crystal, space group, system, theory, remark, result
α-cristobalite SiO2(101) slab with single (Q3) silanols at a coverage of 4.9 nm⁻², -, "C atom (in C3H8Si; bonded to 3 H and Si; one of 2 alike) of the adsorbed product of the step O-SiMe3* + H → O-SiMe2(CH2)* + H2 (earlier: SiMe3(NMe2) binds at O-H and loses NMe2 as HNMe2), adsorption density 0.61 nm⁻²", r²SCAN ΔSCF on r²SCAN+rVV10 geometries, not checked against measurements; the product may have lower forms, C 1s BE shift referenced to C attached to 3 H and one Si in TMSDMA vapor 0.06 eV
"4-atom Re cluster on hydroxylated α-Al2O3(0001), with 15.3 bridging OH per nm²", -, "lowest-energy structure found, unreacted with the surface", DFT (PBEsol), the same calculation in r2SCAN+rVV10 missed its lab check, "average adatom–adatom binding energy per atom of the cluster, isolated-adatom reference (positive = attractive) 3.85 eV; E_form per atom (vs. bulk metal) 4.27 eV; cluster binding energy per atom with respect to atoms in vacuum (> 0 if bound) 4.52 eV; E_frag (2 + 2 atoms, fragments adsorbed) 5.77 eV"
"N replacing O, plus added H, near the interface of an amorphous SiO2 layer on amorphous InGaZnO4", -, at a depth of 1.1 Å in amorphous InGaZnO4 from interface 2, DFT (r2SCAN), one site in one model; one charge is only metastable; the glass itself may hold the carrier; the passivant doesn't stay bonded at the defect; includes a wider rearrangement of the stack; an unsure charge correction; the same calculation in HSE06 missed its lab check, +2/+1 trap level above the valence band edge of amorphous InGaZnO4 -0.29 eV
bare monoclinic-phase HfO2 (-111) substrate, -, "C atom (in C5H7O2; bonded to O and 2 C; one of 2 alike) of reacted acetylacetone (enol) (split into C5H7O2 (on Hf) and H (on O)), adsorption density 0.76 nm⁻²", HSE06 ΔSCF on r²SCAN+rVV10 geometries, "not checked against measurements; other products may be lower; less sure, as electrons probably drifted into a level that the hole pulls down", "C 1s BE shift vs. C bound to O and 2 C in Hacac vapor, r(C–O) 1.25 Å, r(C–C) 1.43–1.50 Å -0.52 eV"
Si, Fd-3m, "interstitial Ru at the 90° Shockley partial, Burgers vector 1/6⟨112⟩, line along ⟨110⟩, glide plane (111), core structure: glide set, with the single-period reconstruction, one defect per 15.4 Å of line", DFT (r2SCAN), -, "nearest-neighbour distance of Ru in the bulk, charge state 0 2.44 angstrom; net charge on the ruthenium atom from Löwdin population analysis, for the bulk defect with total charge 0 0.22 e; m_Hirshfeld(Ru) in the bulk, q = 0 0.96 μ_B; V_rel in bulk (charge state 0) 2.2 Å^3"
atomic Si adsorbed on Si-terminated NbSi2(10-12) precovered with 3.9 N per nm², -, A = 1.53 nm², RPBE//rev-vdW-DF2, the same calculation in rev-vdW-DF2 missed its lab check on clean surfaces; the surface itself rearranges; the layer rearranges into a lower form than its reference; the search may have missed a lower arrangement of the layer, reaction energy of formation from gaseous SiH4 and gaseous H2 0.28 eV; weakening of adsorption relative to the clean surface (positive if weaker) 0.42 eV
dissociation of adsorbed HCHO into adsorbed HCO and H on CO-precovered Rh(111) (9.9 CO per nm²), -, A = 1.01 nm², RPBE//rev-vdW-DF2, "the barrier may be too high, as the path starts above the reactants' lowest state; any barrier to entering the layer is left out", energy of the activated complex relative to the reactant in the gas phase 1.01 eV
GaN(0001) with 0.75 ML F (relative to top-layer Ga), -, "ligand transfer F* + SiCl2(CH3)2 → Cl* + SiFCl(CH3)2, which hands Cl to a top Ga atom (originally bonded to 3 N and 3 F), cell area 1.40 nm²", r²SCAN+rVV10, other bonds change too; the polar slab has an unscreened field, "interatomic Cl-Ga distance in the activated complex (bond made by the reaction) 2.25 angstrom; interatomic Si-F distance in the activated complex (bond made by the reaction) 2.04 angstrom; r(Si-Cl) at the TS, bond broken 2.54 angstrom; lower bound on ν‡, the imaginary frequency at the saddle point 86 1/cm"
intermediate along the H3O⁺-driven acid-hydrolysis pathway for cleaving the Ga-Sb linkage of GaCl2(H2O)-SbH2 (cluster model for GaSb) in aqueous medium, -, "3 further explicit waters, etchant at 1 mol/L, hydrolysis; at this point: with the bond whole and no new group other than water on the metal", ωB97M-V/SMD//B3LYP-D4, -, Ga–Sb(leaving group) Wiberg bond index 0.57; IAO charge q(Sb) of the leaving atom 0.61 e
GaF3(01-12) with a single extra GaF3 formula unit, -, "ligand transfer F* + Si(CH3)4 → CH3* + SiF(CH3)3, which hands CH3 to the added Ga atom (originally bonded to 6 F), cell area 2.01 nm²", rev-vdW-DF2//r²SCAN+rVV10, not checked against measurements; a surface atom is also pulled from its site; the product has a lower form, reaction energy from the separated reactants to the separated products -1.01 eV; energy of the desorbed gaseous product relative to its adsorbed state 1.12 eV
zincblende gallium arsenide, -, "complex of a Si-on-Ga substitution and a H interstitial defect, charge +1, spin 1/2, about C3v symmetry, nucleus: Ga with 4 As at 2.43 to 2.45 Å, 2.43 Å from the atom with the most spin, mean of 3 alike", r²SCAN on HSE06 geometries, this charge is never the stable one, local spin population from Voronoi analysis 0.002 electrons
antipolar orthorhombic (Pbca) ZrO2 with Ca on 6.25% of the cation sites and W on 6.25% of the cation sites, -, "stress-free, one quasi-random Zr28Ca2W2O64 cell", DFT (LDA), not checked against measurements, total energy relative to the ferroelectric orthorhombic phase (Pca21) -12.5 meV per formula unit
"NH2/H-terminated AlN(10-10) (one NH2 on each surface Al, one H on each surface N)", -, "band of the Hf-N stretch of N bonded to two C and Hf (mixed with the rock of CH3 bonded to N; 2 modes per cell) at the reacting site after the step N-H* + Hf(NMe2)4 → N-Hf(NMe2)3* + HNMe2, simulation cell of 0.9 nm²", rev-vdW-DF2, not checked against measurements; the product may have lower forms, IR intensity per cell with the field normal to the surface 4.2 km/mol
amorphous indium zinc oxide with an atomic In:Zn ratio of 2:1, -, "24 Zn atoms, non-defective cell, melt-quench realization 7", DFT (r2SCAN), not checked against measurements; a learned potential made the glass, "mean Zn 1s core-level binding-energy shift in the initial-state approximation for the 15 sites bonded to 4 O, with respect to the mean of all Zn sites 0.01 eV; mean Zn 1s core-level binding-energy shift in the initial-state approximation for the 9 sites bonded to 5 O, with respect to the mean of all Zn sites -0.02 eV"
rutile-structured SnO2 (110) surface without adsorbates, -, "etch step *SnF + HF(g) → *SnF-F + H (on 1 O) (HF splitting its H-F bond; once the site has reacted with 1 HF), in-plane cell area of 1.29 nm²", r²SCAN+rVV10, sensitive to the slab's thickness, bond length d_Sn–F in the product for the bond formed in the reaction 2.03 angstrom
cubic Al8SbAs7, F-43m, "Ta interstitial defect, atomically ordered alloy, growth limit most favourable to defect formation, tantalum chemical potential of -0.38 eV measured from the element", r²SCAN with HSE06 band edges, a lower state may be missing; not checked against measurements, formation energy in the +2 charge state with the Fermi level at the valence band maximum 1.98 eV; formation energy in the +1 charge state with the Fermi level at the valence band maximum 2.88 eV; formation energy in the 0 charge state with the Fermi level at the valence band maximum 4.25 eV; formation energy in the -1 charge state with the Fermi level at the valence band maximum 6.21 eV; E_form (E_F at midgap) 3.64 eV
a-In2O3, -, "In atom (bonded to 6 O; 2.81 Å from the defect) at interstitial H (charge -1; as a hydroxyl; nearest metals In at 2.5 Å, In at 2.6 Å, In at 2.7 Å, In at 2.8 Å and In at 2.9 Å)", HSE06 on r²SCAN geometries, "such values missed their lab check, which had only other elements; a learned potential made the glass; it may ionize in a larger cell; metals trap two of the electrons, and in HSE06 such forms are almost never as stable as charge +1; includes a lasting rearrangement of the glass", C_Q(¹¹⁵In) -163 MHz
substitutional Hf on an Ga site near the amorphous Al2O3/amorphous InGa3Zn2O8 interface, -, "0.2 Å into the amorphous InGa3Zn2O8 from interface 1, at a site bonded to 4 O, Fermi level at the VBM of amorphous InGa3Zn2O8, against hcp Hf and α-Ga", HISS, one site in one model; a hybrid's energy for a metal is a doubtful reference; not checked against measurements, "ΔE_f, charge state +1 -7.81 eV"
HfZrO4 (HZO), Pc, "complex of a C-on-O substitution and a F-on-O substitution, polar orthorhombic phase, Hf and Zr in alternate (001) planes, charge -2, spin 1/2, on the O site with 1 Hf and 2 Zr at a mean 2.11 Å and the O site with 2 Hf and 2 Zr at a mean 2.19 Å, about C1 symmetry, nucleus: O with 2 Zr at 2.01 to 2.20 Å and 1 Hf at 2.08 Å, 2.2 Å from the atom with the most spin", r²SCAN on HSE06 geometries, -, electric quadrupole interaction constant eQV_zz/h of O-17 1.73 MHz; local spin population from Voronoi analysis 0.054 electrons
beta-gallium oxide, -, "S-on-O substitution, charge +3, spin 1/2, on the O site with 3 Ga at a mean 1.91 Å, about C1 symmetry, nucleus: Ga with 5 O at 1.88 to 2.03 Å, 2.92 Å from the atom with the most spin", DD-PBE0 on HSE06 geometries, this charge is never the stable one; the isotropic part lacks core polarization, A_iso(⁶⁹Ga) -19.9 MHz; anisotropic part (A∥ − a_iso)/2 of the ⁶⁹Ga hyperfine interaction 1.08 MHz
a free-standing (11-20) film of 12 cation layers cut from hexagonal (P-3m1) La2O3, -, "indexed on a 3.9 × 3.9 × 6.1 Å cell, bare", one-shot HSE06 on r²SCAN+rVV10 orbitals and geometries, not checked against measurements; the k-mesh can miss a band edge, "average ionization potential of the two surfaces 4.80 eV; depth of the conduction band minimum below the vacuum level, averaged over both faces 0.85 eV; computed bandgap (counting any surface states) 3.95 eV"
second transition state in the aqueous cleavage of the Si-O bond of Si(OH)F2-OSi(OH)3 (a cluster model of SiO2) by F⁻ with NH4⁺, -, "3 further explicit waters, etchant at 1 mol/L, its parts already together, associative path; at this point: Si-O forms", B3LYP-D4/C-PCM, -, Si–O distance to the leaving group 1.684 angstrom; absolute value of the imaginary frequency 82 1/cm; silicon–oxygen separation along the forming bond 2.604 angstrom; bond angle between the attacking and departing groups 77 degrees
amorphous gallium zinc oxide with an atomic Ga:Zn ratio of 1:5, -, "H atom (neighbours Zn at 1.61 Å (which has 3 O), Zn at 1.67 Å (3 O); nearest O at 2.75 and 2.76 Å) at interstitial H (charge -1; as H on metal; nearest metals Zn at 1.6 Å, Zn at 1.7 Å, Ga at 3.3 Å, Zn at 3.4 Å and Zn at 3.5 Å)", LAK on r²SCAN geometries, "such values missed their lab check, which had only other elements; a learned potential made the glass; usually not the lowest form at this charge; includes a lasting rearrangement of the glass", nuclear quadrupole coupling constant C_Q of ²H 0.070 MHz; electric field gradient asymmetry parameter 0.49
a-InGaZnO (In:Ga:Zn = 2:3:1), -, "O atom (bonded to 1 In, 1 Ga and 1 Zn; to 1 In, 2 Ga and 1 Zn without the defect; 2.88 Å from the defect) at interstitial H (charge -1; as a hydroxyl; nearest metals Ga at 2.4 Å, Ga at 2.8 Å, Zn at 2.8 Å, In at 2.9 Å and In at 3.1 Å)", DFT (r2SCAN), "not checked against measurements; a learned potential made the glass; it may ionize in a larger cell; metals trap two of the electrons, and in HSE06 such forms are almost never as stable as charge +1; includes a lasting rearrangement of the glass; without the cell's charged background, about 0.2 eV higher per unit of positive charge; with the core hole its sign may differ", initial-state O 1s core-level binding energy shift relative to the O average in the defect-free film -0.30 eV; defect-induced initial-state shift in the O 1s binding energy of the same atom -0.97 eV
a-InGaZnO (In:Ga:Zn = 1:2:1), -, "O atom (bonded to 2 Ga and 1 Zn; 2.94 Å from the defect) at an O vacancy (charge +2; the missing O was bonded to 2 In, 1 Ga and 1 Zn; nearest metals In at 2.3 Å, In at 2.5 Å, Ga at 2.5 Å, Zn at 2.5 Å and In at 3.3 Å)", HSE06 on r²SCAN geometries, such values missed their lab check; a learned potential made the glass, ¹⁷O quadrupole coupling constant (C_Q) 6.50 MHz
Si–Ge bond oxidation in SiH3-GeH3 (SiGe model cluster) by aqueous ClO⁻, -, "etchant conc. 1 M, single-step oxidation, 3 added explicit H₂O", PBE0-D3(BJ)/SMD//B3LYP-D4, "this method missed its lab check; the change with temperature is unreliable; only the oxidant's O transfer was searched, and its Cl transfer may be much faster; ωB97M-V's barriers for Ge and SiGe are far above those from measured etch rates", common logarithm of the transition-state theory (TST) rate per bond per second in 1 molar etchant at 80 °C 3.4
a-InGaZnO (In:Ga:Zn = 1:3:2), -, "O atom (neighbours Ga at 1.82 Å (which has 4 O), Ga at 1.88 Å (4 O), Zn at 1.96 Å (3 O); 2.97 Å from the defect) at an O vacancy (charge 0; the missing O was bonded to 1 In and 2 Zn; nearest metals Zn at 1.8 Å, In at 1.8 Å, Zn at 1.8 Å, In at 3.4 Å and In at 3.4 Å)", DFT (r2SCAN), such values missed their lab check; a learned potential made the glass, ¹⁷O quadrupole coupling constant (C_Q) 6.13 MHz; electric field gradient asymmetry parameter 0.34
dissociation of adsorbed HCHO into adsorbed CH2 and O on PF3-precovered Ru(0001) (2.9 PF3 per nm²), -, A = 1.02 nm², rev-vdW-DF2, this method missed its lab check on clean surfaces' barriers; any barrier to entering the layer is left out, energy of the activated complex relative to the reactant in the gas phase -0.56 eV
a-InGaZnO (In:Ga:Zn = 1:3:6), -, "O atom (bonded to 2 In and 1 Ga; 3.69 Å from the defect) at two interstitial H from a split H2 (charge 0; as one H on metal and a hydroxyl; the metals nearest to either H are Zn at 1.7 Å, Zn at 1.8 Å, Ga at 2.3 Å, Zn at 2.5 Å and In at 2.7 Å)", DFT (r2SCAN), not checked against measurements; a learned potential made the glass; with the core hole its sign may differ, initial-state O 1s core-level binding energy shift relative to the O average in the defect-free film -0.38 eV; defect-induced initial-state shift in the O 1s binding energy of the same atom 0.14 eV
"Li-P codoped zincblende GaN with 4.17% and 4.17% of the cations replaced, respectively", -, "σ = 0, single SQS configuration, Ga44Li2P2N48", DFT (r2SCAN), not checked against measurements, unit-cell parameter a 4.483 angstrom
reaction Al(iPr-amd)* → Al* + iPr-amd* on Al-terminated Ni2Al3(10-11), -, "iPr-amd: N,N'-diisopropylacetamidinate", rev-vdW-DF2, DFT didn't follow the whole path, "aluminum-nitrogen distance in the activated complex (bond being broken) 2.50 angstrom; ν_imag of the transition state (magnitude, slab frozen) 78 1/cm; net Bader charge on the adsorbate in the activated complex -1.03 e; zero-point energy contribution to the forward activation barrier 0.03 eV"
cubic GaSb (gallium antimonide), F-43m, "V_Ga at the Ga core of the 30° Shockley partial dislocation, Burgers vector 1/6⟨112⟩, line along ⟨110⟩, glide plane (111), core structure: glide set, with its core atoms paired along the line, one defect per 17.3 Å of line", DFT (r2SCAN), this method missed its lab check in Si, "defect–dislocation binding energy for q = 0, positive for attraction 1.07 eV"